Calculated properties

Compound; Space group; System; Theory; Result
Hf2GaC; P63/mmc; temperature: 300; Boltzmann equation in r²SCAN+rVV10; "mean width of the phonons, as a share of their frequency, at 300 K by the Boltzmann equation in r2SCAN 1.56 %; share of the lattice thermal conductivity that is tunnelling between modes at 300 K by the Boltzmann equation in r2SCAN 0.85 %"
distorted infinite-layer CaFeO2; -; temperature: 300; Boltzmann equation in r²SCAN; "mean width of the phonons, as a share of their frequency, at 300 K by the Boltzmann equation in r2SCAN 3.05 %; share of the lattice thermal conductivity that is tunnelling between modes at 300 K by the Boltzmann equation in r2SCAN 7.30 %"
LiSbTeO6; P-31c; -; Boltzmann equation in r²SCAN; mean width of the phonons, as a share of their frequency, at 300 K by the Boltzmann equation in r2SCAN 11.60 %
Y3Au3Sb4; I-43d; -; Boltzmann equation in r²SCAN; mean width of the phonons, as a share of their frequency, at 300 K by the Boltzmann equation in r2SCAN 1.73 %
monoclinic Se4Sn3Sr; Pm; -; Boltzmann equation in r²SCAN; mean width of the phonons, as a share of their frequency, at 300 K by the Boltzmann equation in r2SCAN 16.00 %
tetragonal CsHS; I4/m; -; Boltzmann equation in r²SCAN; mean width of the phonons, as a share of their frequency, at 300 K by the Boltzmann equation in r2SCAN 25.71 %
tetragonal Br4Cu2Mg; I-42m; -; Boltzmann equation in r²SCAN; mean width of the phonons, as a share of their frequency, at 300 K by the Boltzmann equation in r2SCAN 6.54 %
Cu3GaTe4; I-42m; temperature: 300; Boltzmann equation in r²SCAN+rVV10; "mean width of the phonons, as a share of their frequency, at 300 K by the Boltzmann equation in r2SCAN 1.18 %; share of the lattice thermal conductivity that is tunnelling between modes at 300 K by the Boltzmann equation in r2SCAN 0.91 %"
monoclinic Ag2GeHgS2Se2; C2; -; Boltzmann equation in r²SCAN; mean width of the phonons, as a share of their frequency, at 300 K by the Boltzmann equation in r2SCAN 15.23 %
orthorhombic Al2EuS4; Fddd; temperature: 300; Boltzmann equation in r²SCAN; "mean width of the phonons, as a share of their frequency, at 300 K by the Boltzmann equation in r2SCAN 1.66 %; share of the lattice thermal conductivity that is tunnelling between modes at 300 K by the Boltzmann equation in r2SCAN 13.85 %"